Calculated properties

* La₅RuPt₂ [#12]: r2SCAN platinum electric field gradient (Vzz) -2.21 ×10²¹ V/m², EFG asymmetry (Pt) 0.91
* NbRhIrIn [#119]: r2SCAN iridium electric field gradient (Vzz) -6.13 ×10²¹ V/m², EFG asymmetry (Ir) 0.00, Ir quadrupolar coupling magnitude 121 MHz, max. NQR freq. (Ir) 60.4 MHz